DFT results

Q: What does SevenNet-l3i5 (machine-learned potential) give for kesterite copper cadmium germanium selenide?
A: The energy of formation is -0.34 eV per atom.

Task: estimate the PBEsol result for SnSi3 (R-3m) (fixed GeSi3 cell) (remark: without LO-TO splitting).
Answer: top optical phonon 536 cm⁻¹

Q: What does r2SCAN+D3(BJ)-ATM give for ScAl3N4 (R3m) (+1.5% biaxial strain in the (0001) plane)?
A: The calculated smallest direct gap is 3.719 eV.

Task: estimate the SCAN result for Sn3Pb5 (P-43m).
Answer: density of states within about 0.2 eV of the Fermi level 0.165 states/eV per atom

Q: What does r2SCAN+SOC give for LaCuBi2 (P4/nmm)?
A: The energy of formation is -0.62 eV per atom.

Q: What does MACE-MPA-0 (machine-learned potential) give for BaInGaTe4 (P-42m) (remark: without LO-TO splitting)?
A: The top optical phonon is 196 cm⁻¹.

Task: estimate the SevenNet-l3i5 (machine-learned potential) result for CuInGeS4 (I-4) ((100) plane strained biaxially by +3%).
Answer: energy relative to the unstrained cell 6.619 meV/atom and mean in-plane stress, positive in tension 1.496 GPa

Q: What does r2SCAN give for TiWPtAl3 (Amm2) (remark: without LO-TO splitting)?
A: The top optical phonon is 380 cm⁻¹.

Q: What does r2SCAN give for IrCuGa4 (I422)?
A: The calculated band gap is 0.00 eV.

Task: estimate the r2SCAN+rVV10 result for CaTlSeCl (R3m).
Answer: mean electron mass 1.13 electron masses

Q: What does PET-OMat-S (machine-learned potential) give for CaHfNb2B8 (Immm) (remark: without LO-TO splitting)?
A: The top optical phonon is 774 cm⁻¹.

Task: estimate the r2SCAN result for Ba2CaNbO6 (C2/m) (-3% uniaxial strain along [100]).
Answer: lowest optical phonon at the zone centre (negative if imaginary) 28.55 cm⁻¹

Task: estimate the r2SCAN0 result for wurtzite beryllium monoxide.
Answer: calculated smallest direct gap 10.84 eV
Measurements on it find a band gap of 10.59 eV (wurtzite).

Q: What does ωB97X give for MgZnSe2 (R-3m) ((10-10) plane strained biaxially by -2.4%)?
A: The calculated smallest direct gap is 5.822 eV.

Q: What does PET-MAD-S 1.6+D3(BJ) (machine-learned potential) give for BeHgS2 (P-4m2)?
A: The shear modulus (Hill average) is 32.67 GPa, the Young's modulus (Hill average) is 86.07 GPa, the elastic constant C11 is 126.4 GPa, the elastic constant C12 is 36.10 GPa, the elastic constant C13 is 65.73 GPa and the elastic constant C33 is 122.5 GPa.

Task: estimate the r2SCAN result for ZnCdHg2SeTe3 (Pmm2).
Answer: energy of formation -0.39 eV per atom

Task: estimate the PET-MAD-S 1.6+D3(BJ) (machine-learned potential) result for MgHg6Te7 (R3m) (uniaxially strained by +1.6% along [0001], zero transverse strain).
Answer: lowest optical phonon at the zone centre (negative if imaginary) 12.31 cm⁻¹

Task: estimate the vdW-DF3-opt1 result for Zr2HgN (Cmcm).
Answer: density of states within about 0.2 eV of the Fermi level 0.529 states/eV per atom

Task: estimate the r2SCAN result for TiRhCu2 (I4/mmm).
Answer: volume 13.0 Å³ per atom

Q: What does MS-PBEl give for Cr4Ru (I4/m) ((001) plane strained biaxially by +1%)?
A: The density of states within about 0.2 eV of the Fermi level is 1.094 states/eV per atom, the energy relative to the unstrained cell is 3.990 meV/atom and the mean in-plane stress, positive in tension is 5.180 GPa.

Task: estimate the HSE06 result for TiAgIn (P63/mmc).
Answer: volume 18.6 Å³ per atom

Q: What does HSE06+BSE give for AlBr2 (C2/m)?
A: The binding energy of the lowest direct exciton is 1.010 eV, the energy of the lowest bright exciton is 3.576 eV and the refractive index at 589 nm with excitons is 2.007.

Q: What does sX-LDA give for gallium bismide (P4/nmm) (fixed InBi cell)?
A: The density of states within about 0.4 eV of the Fermi level is 0.329 states/eV per atom.

Q: What does r2SCAN give for Zr3Ti3Ge2P (P-62m)?
A: The volume is 17.5 Å³ per atom.